Calculated properties

wurtzite-type AlN containing Zr at 6.25% of cation sites and charge-balancing cation vacancies at 2.08% of cation sites, cell and ions relaxed to zero stress, single Al44Zr3N48 SQS cell by r2SCAN+rVV10 => mean Al charge state from Bader partitioning, positive for electron loss 2.50 e, mean Zr charge state from Bader partitioning, positive for electron loss 2.31 e, mean N charge state from Bader partitioning, positive for electron loss -2.44 e
NiSi in Pnma, Ag(Ni) center by r2SCAN (remark: not checked against measurements) => E_f − E_f,min for Ag sites, Ni-rich limit bounded by zero native defect formation energy 2.10 eV, E_f − E_f,min for Ag sites, Si-rich limit bounded by zero native defect formation energy 0.00 eV, relative formation energy of Ag (most stable site = 0) at chemical potentials midway between the two limits 0.00 eV
aluminum-doped Hf0.5Zr0.5O2 in the polar Pca2_1 phase, Al on 12.5% of cation sites with compensating V_O on 3.12% of O sites, (111) thin film under 0% biaxial strain, one quasirandom Hf14Zr14Al4O62 supercell by r2SCAN+rVV10 (remark: the polar phase is strongly distorted; a more distorted form of the stress-free polar phase is lower) => density 7.704 g/cc, effective polar phonon frequency 245 cm-1
FeB-type TiSi in Pnma, grain-boundary-free, perfectly rough surfaces (p = 0), orientationally averaged by RPBE + a Boltzmann size-effect model (remark: not checked against measurements; its bulk resistivity comes from a calculation that missed its lab check) => 295 K resistivity of a square nanowire, 5 nm × 5 nm cross-section 82.8 uOhm cm, 295 K resistivity of a square nanowire, 10 nm × 10 nm cross-section 52.4 uOhm cm, 295 K resistivity of a square nanowire, 20 nm × 20 nm cross-section 36.9 uOhm cm, 295 K resistivity of a square nanowire, 50 nm × 50 nm cross-section 27.8 uOhm cm
amorphous InGaZnO4 with a surface OH density of 6.9 nm⁻², reaction O-InMe(dmp)* + H2O → O-In(OH)(dmp)* + CH4 (co-reactant's ligand exchange; following O-H* + InMe2(dmp) → O-InMe(dmp)* + CH4; the grafted In is bonded to two O of the surface; dmp = 3-dimethylaminopropyl), calculated in a cell of 1.16 square nanometers by rev-vdW-DF2//r2SCAN+rVV10 (remark: r2SCAN+rVV10 missed its lab check on barriers; one patch of a glass that a learned potential made; the barrier may be largely the molecule's release from another site) => transition-state energy above the adsorbed reactants 1.44 eV, saddle-point energy relative to the reactant asymptote 0.67 eV, activation barrier for the reverse reaction, starting from the adsorbed products 1.48 eV
reaction Ru(dmbd)(CO)* → Ru(dmbd)* + CO* on Ru(10-15), dmbd: 2,3-dimethylbutadiene by r2SCAN+rVV10//rev-vdW-DF2 (remark: this method puts whole depositions too far uphill) => reaction energy at infinite separation of the adsorbed species -0.17 eV
pristine (100) surface of TiN, TiCl4 adsorbed on a full inhibitor layer of aniline (bound by aniline → C6H6N* + ½ H2; 4.5 per nm²), less one molecule per cell,, cell footprint 1.78 nm² by r2SCAN+rVV10 (remark: not checked against measurements) => E_ads of the molecule (negative = bound) -2.74 eV
gaseous Pt(CH3)2(cod), cod: 1,5-cyclooctadiene by ωB97M-V//PBE0-D3(BJ) => 2S+1 of the ground state 1
gaseous TiEtCl3, name: trichloro(ethyl)titanium by ωB97M-V//ωB97X-D3(BJ) => positive-ion energy change on relaxing from the neutral's geometry -0.78 eV, change in anion energy upon geometry optimization from the neutral structure -0.51 eV
(321) twin plane boundary in C11b-phase WSi2 by r2SCAN => nearest-neighbor Si-Si distance (shortest) 2.36 Å, d_min(Si-W) 2.40 Å, nearest-neighbor W-W distance (shortest) 3.11 Å
electron-attachment-induced cleavage of vapor-phase MoOCl(OH) into neutral MoCl(OH) and the atomic oxygen anion by B2GP-PLYP-D3(BJ)//ωB97X-D3(BJ) (remark: not checked against measurements) => thermochemical threshold at 0 K 5.54 eV
AlMo3 in Pm-3n, (111) face, outer planes as cut: Al/Mo3/Al/Mo3 at depths of 0.0/0.7/1.4/2.1 Å by RPBE//rev-vdW-DF2 (remark: not checked against measurements) => surface energy (at mid-range chemical potentials) 2.76 J m⁻²